LAK on r2SCAN geometries gives 4H-SiC (P63mc) with P on 2.08% of the Si sites (1.0×10²¹ cm⁻³) (periodic array of neutral dopants, site beside 4 C (quasi-cubic), at the undoped r2SCAN lattice, site symmetry 3m, no spin-orbit coupling) (remark: not checked against measurements; another form is close in energy, and other methods may prefer it) a ΔE of the lowest split CBM level (doped minus undoped) of -0.105 eV, a spectral weight of the lowest level formed by splitting of the conduction band edge E_c of 32 %, an energy shift on doping of the second-lowest component of the split conduction band minimum of -0.055 eV and a spectral weight of the second-lowest sublevel of the split CBM of 61 %.
DFT-r2SCAN gives an O–O defect pair (O_i–O_i) in ZnGaInO4 in P2/m, no. 10 (Ga and Zn ordered in rows, charge -2, C1 symmetry, atom: the defect's O nearest to O, with 1 O, 1 Ga and 2 Zn as neighbours) (remark: the structure may be metastable in r2SCAN; may depend on the cell's size and k-points) a highest single-atom vibrational wavenumber with all other atoms frozen of 671 cm-1, a middle principal Einstein frequency of the atom with the rest of the lattice held fixed of 531 cm-1 and a single-atom vibrational frequency in the softest direction with all other atoms frozen of 290 cm-1.
ωB97M-V//ωB97X-D3(BJ) predicts that the gas-phase dissociation SiEtCl2⁻ → SiCl2 + C2H5⁻ (remark: not checked against measurements) has a ΔE_diss(0 K) of 4.29 eV.
ωB97M(2)//PBE0-D3(BJ) gives the gas-phase reaction V(nPr)4 → V(nPr)3 + nPr an enthalpy of bond dissociation at 298 K of 202.0 kJ mol⁻¹.